Computed values

Crystal; Symmetry; Functional; Result
hexagonal Zr5NbC2N4; P-6m2; PBEsol; "C33 554.2 GPa; C44 123.3 GPa; VRH Poisson's ratio 0.251; vL (polycrystal) 7.971 km/s; transverse elastic wave velocity in the polycrystal 4.599 km/s; Debye temperature derived from elastic moduli 666.9 K"
hexagonal VMo3N4; P-6m2; PBEsol; "C33 830.2 GPa; C44 261.6 GPa; VRH Poisson's ratio 0.228; vL (polycrystal) 9.029 km/s; transverse elastic wave velocity in the polycrystal 5.360 km/s; Debye temperature derived from elastic moduli 836.1 K"
rhombohedral Pt2Ag3; R-3m; PBEsol; "C33 267.8 GPa; C44 35.50 GPa; VRH Poisson's ratio 0.355; vL (polycrystal) 4.152 km/s; transverse elastic wave velocity in the polycrystal 1.969 km/s; Debye temperature derived from elastic moduli 263.0 K"
trigonal GaSiSb; P-3m1; LDA; "C33 142.9 GPa; C44 36.31 GPa; VRH Poisson's ratio 0.251; Vickers hardness HV from an empirical formula 5.803 GPa; vL (polycrystal) 4.863 km/s; transverse elastic wave velocity in the polycrystal 2.806 km/s"